Simulation summary

[EAM (force field)] Fe5 Ta4 Ti1 [P4/mmm], -2.4% biaxial strain in the (001) plane: E_strain = 3.867 meV/atom, average of the two in-plane principal stresses (tension taken as positive) = -1.548 GPa
[r2SCAN+D3(BJ)] S7 Sn4 Te1 [P3m1], +1.5% biaxial strain in the (0001) plane: E_strain = 4.834 meV/atom, average of the two in-plane principal stresses (tension taken as positive) = 2.057 GPa
[MACE-MPA-0 (machine-learned potential)] B1 Be2 F2 K1 O3 [R-3c], +6.75% shear strain between [11-20] and [0001]: E_strain = 2.928 meV/atom, shear component of the stress tensor = 1.123 GPa
[SevenNet-l3i5 (machine-learned potential)] La1 Pd1 Zn1 [Pnma], -2% uniaxial strain along [001]: E_strain = 0.929 meV/atom, uniaxial normal stress (compression negative) = -0.636 GPa